DFT results

1. post-perovskite MgGeO3 [Cmcm]: DFT (LDA) (remark: doubtful: it includes the strain energy of another functional's geometry) formation energy from the elements -2.44 eV atom⁻¹; vs experiment: MgGeO3 (phase not stated): formation enthalpy = -1208.3 kJ/mol (298 K)
2. TlCrVI6 [P312, no. 149]: DFT (LDA) (remark: doubtful: it includes the strain energy of another functional's geometry) formation energy from the elements -0.76 eV atom⁻¹
3. TaNiSi [P-62m, no. 189]: hybrid DFT (HSE06) (remark: doubtful: it includes the strain energy of another functional's geometry) formation energy from the elements -0.65 eV atom⁻¹
4. Al4S4TeSe [Cm, no. 8]: SevenNet-l3i5+D3(BJ) (machine-learned potential) formation energy from the elements -0.94 eV atom⁻¹